Ta2Mn3Fe (space group P4/mmm, no. 123); PBEsol+DMFT at 600 K with a fixed double counting; smaller of the magnetic-ion shares of the valence and conduction band edge states in DMFT, taken as 0 when no gap exists or a wide band sets it 0.00 %
Nb4Fe3CoSb4 (space group P-43m, no. 215), double counting: fixed, bands: pbesol, kelvin: 600; PBEsol+DMFT at 600 K with a fixed double counting; smaller of the magnetic-ion shares of the valence and conduction band edge states in DMFT, taken as 0 when no gap exists or a wide band sets it 0.00 %
Co2PdIn2 (space group I4/mmm, no. 139), double counting: fixed, bands: r2scan, kelvin: 600; r2SCAN+DMFT at 600 K with a fixed double counting; smaller of the magnetic-ion shares of the valence and conduction band edge states in DMFT, taken as 0 when no gap exists or a wide band sets it 0.00 %
MnFe4N5 (space group I-4, no. 82), double counting: following, bands: r2scan, kelvin: 600; r2SCAN+DMFT at 600 K; smaller of the magnetic-ion shares of the valence and conduction band edge states in DMFT, taken as 0 when no gap exists or a wide band sets it 0.00 %
MgScV2MoN5 (space group P63mc), double counting: fixed, bands: r2scan, kelvin: 600; r2SCAN+DMFT at 600 K with a fixed double counting; smaller of the magnetic-ion shares of the valence and conduction band edge states in DMFT, taken as 0 when no gap exists or a wide band sets it 0.00 %
Ni2RhIn (space group F-43m, no. 216), double counting: fixed, bands: r2scan, kelvin: 600; r2SCAN+DMFT at 600 K with a fixed double counting; smaller of the magnetic-ion shares of the valence and conduction band edge states in DMFT, taken as 0 when no gap exists or a wide band sets it 0.00 %
Co3PdSb4 (space group P6_3/mmc, no. 194), double counting: fixed, kelvin: 600; PBEsol+DMFT at 600 K with a fixed double counting; smaller of the magnetic-ion shares of the valence and conduction band edge states in DMFT, taken as 0 when no gap exists or a wide band sets it 0.00 %
Ba3Nb2O7 (space group I4/mmm); PBEsol+DMFT at 600 K; smaller of the magnetic-ion shares of the valence and conduction band edge states in DMFT, taken as 0 when no gap exists or a wide band sets it 0.00 %
marcasite-type CoSe2, double counting: fixed, bands: r2scan, kelvin: 600; r2SCAN+DMFT at 600 K with a fixed double counting; smaller of the magnetic-ion shares of the valence and conduction band edge states in DMFT, taken as 0 when no gap exists or a wide band sets it 0.00 %
ThFe4Ni8 (space group I4/mmm, no. 139), double counting: fixed, kelvin: 600; r2SCAN+DMFT at 600 K with a fixed double counting; smaller of the magnetic-ion shares of the valence and conduction band edge states in DMFT, taken as 0 when no gap exists or a wide band sets it 0.00 %
MnAl3 (space group I4/mmm), double counting: fixed, bands: r2scan, kelvin: 600; r2SCAN+DMFT at 600 K with a fixed double counting; smaller of the magnetic-ion shares of the valence and conduction band edge states in DMFT, taken as 0 when no gap exists or a wide band sets it 0.00 %
LiV2C21S4 (space group P1, no. 1), double counting: fixed, bands: r2scan, kelvin: 600; r2SCAN+DMFT at 600 K with a fixed double counting; smaller of the magnetic-ion shares of the valence and conduction band edge states in DMFT, taken as 0 when no gap exists or a wide band sets it 0.00 %
FeNiSbAs (space group P2_1/m, no. 11), double counting: fixed, bands: r2scan, kelvin: 600; r2SCAN+DMFT at 600 K with a fixed double counting; smaller of the magnetic-ion shares of the valence and conduction band edge states in DMFT, taken as 0 when no gap exists or a wide band sets it 0.00 %
LaFe5P3 (space group Pnma, no. 62); r2SCAN+DMFT at 600 K with a fixed double counting; smaller of the magnetic-ion shares of the valence and conduction band edge states in DMFT, taken as 0 when no gap exists or a wide band sets it 0.00 %
h-YMnO3 (space group P6_3cm, no. 185), double counting: following, kelvin: 600; r2SCAN+DMFT at 600 K; smaller of the magnetic-ion shares of the valence and conduction band edge states in DMFT, taken as 0 when no gap exists or a wide band sets it 62 %
MnFeAs (space group P-62m, no. 189), double counting: fixed, bands: r2scan, kelvin: 600; r2SCAN+DMFT at 600 K with a fixed double counting; smaller of the magnetic-ion shares of the valence and conduction band edge states in DMFT, taken as 0 when no gap exists or a wide band sets it 0.00 %; average long-lived magnetic moment of the Mn atoms from DMFT 3.40 μ_B